Simulation summary

HSE06 hybrid DFT run on AlBiLa2O6 [I4/m] finished: V/N = 13.5 Å³ per atom
PBEsol+SOC run on CsRb2MnO4 [I-4] finished: maximum atom-resolved spin moment = 1.575 Bohr magnetons, max. abs. orbital moment on a single atom = 0.034 Bohr magnetons
WC run on Cr3WP6Sb2 [Cm] finished: computed E_gap = 0.00 eV
PET-OMat-S (machine-learned potential) run on Sn4Mo3ReW4 [Amm2] finished: V/N = 19.0 Å³ per atom
r²SCAN+SOC run on ZnLu2Ge2 [Immm] finished: ΔEf = -0.66 eV per atom
r2SCAN meta-GGA run on GaFe6Ta [P4/mmm] finished: net magnetic moment μ = 1.53 Bohr magnetons per atom
r²SCAN-L run on Hf4RhCu [Cmmm] finished: ΔEf = -0.38 eV per atom
DFT (PBEsol) run on Ag2CsRbTe2 [P-3m1] finished: ΔEf = -0.62 eV per atom
PET-OMAD-S (machine-learned potential) run on In7AsSb6 [I-4m2] finished: C44 = 27.98 GPa, ν (Hill average) = 0.299, HV (empirical estimate) = 3.114 GPa, longitudinal wave speed cL in a polycrystal = 3.565 km/s, polycrystalline transverse sound velocity = 1.907 km/s, elastic-constant Debye temperature TD = 196.4 K
DFT (PBEsol) run on GaPd8Mn2 [C2/m] (remark: not the ground state) finished: density ρ = 10.82 g/cm^3, mean nearest-neighbour distance = 2.641 Å, a = 13.75 Å, lattice parameter b = 3.961 Å, cell length c = 6.011 Å, lattice parameter β (conventional cell) = 104.9 °
SevenNet-0 (machine-learned potential) run on InSc2YP [P4/mmm] finished: isotropic shear modulus μ (Hill approximation) = 21.42 GPa, Young's modulus (Voigt–Reuss–Hill average) = 58.46 GPa, C11 = 152.0 GPa, C12 = 32.12 GPa, C13 = 25.57 GPa, C33 = 176.6 GPa
HSE06 hybrid DFT run on PtIrBaO6 [P312], under biaxial strain of +1% in the (0001) plane, other dimensions fixed finished: computed E_gap = 1.07 eV
BEEF-vdW run on Co2Ru2NiAg [Amm2] finished: net magnetic moment μ = 0.49 Bohr magnetons per atom
HISS run on NiFe2B3 [R32], with the lattice vectors of Fe2RuB3 finished: electronic DOS in a window of about ±0.2 eV centered on the Fermi energy = 0.290 states/eV per atom, spin polarization ratio near the Fermi energy = -17.01 %, maximum atom-resolved spin moment = 2.274 Bohr magnetons
PET-OMat-S (machine-learned potential) run on Nb11Ti [Immm], P = 4 GPa finished: V/N = 17.8 Å³ per atom
PET-OMat-S (machine-learned potential) run on Fe5CoNi6 [Cmmm] finished: V/N = 11.1 Å³ per atom